4H-SiC (space group P6_3mc), Ga dopant on a Si site paired with a Cl dopant on a C site, 4H polytype, charge -1, spin 1/2, on the hexagonal site of C and the hexagonal site of Si, about C1 symmetry, nucleus: C with 4 Si at 1.87 to 1.90 Å, 4.38 Å from the atom with the most spin
functional: DD-PBE0 on HSE06 geometries
isotropic HFCC for ¹³C: 23.9 MHz
¹³C anisotropic hyperfine parameter b (A∥ = a + 2b): 1.35 MHz
Voronoi spin population of the atom: 0.015 electrons

cubic diamond (C), S on a lattice site paired with N on a lattice site, charge 0, spin 1/2, about Cs symmetry, nucleus: C with 4 C at 1.54 to 1.56 Å, 2.47 Å from the atom with the most spin, mean of 2 alike
functional: r2SCAN on HSE06 geometries
remark: this charge is never the stable one; in a test radical the isotropic part was over 25% off the all-electron value
isotropic HFCC for ¹³C: 52.3 MHz
¹³C anisotropic hyperfine parameter b (A∥ = a + 2b): 0.45 MHz

HfO2 (space group Pca2_1), O vacancy paired with a C dopant on an O site, charge +1, spin 1/2, on the O site with 4 Hf at a mean 2.18 Å and the O site with 4 Hf at a mean 2.18 Å, about C1 symmetry, nucleus: C with 4 Hf at 2.15 to 2.44 Å, part of the defect and with the most spin
functional: DD-PBE0 on HSE06 geometries
remark: this charge is never the stable one; the electron may be partly the host's own
isotropic HFCC for ¹³C: 37.9 MHz
¹³C anisotropic hyperfine parameter b (A∥ = a + 2b): 57.5 MHz
Voronoi spin population of the atom: 0.688 electrons

diamond-cubic Ge (space group Fd-3m), C on a lattice site paired with Bi on a lattice site, at the measured lattice, charge 0, spin 1/2, about C3v symmetry, nucleus: C with 3 Ge at 2.03 to 2.04 Å and 1 Bi at 2.56 Å, part of the defect and with the most spin
functional: r2SCAN on HSE06 geometries
remark: in a test radical the isotropic part was over 25% off the all-electron value
isotropic HFCC for ¹³C: 201 MHz
¹³C anisotropic hyperfine parameter b (A∥ = a + 2b): 31.2 MHz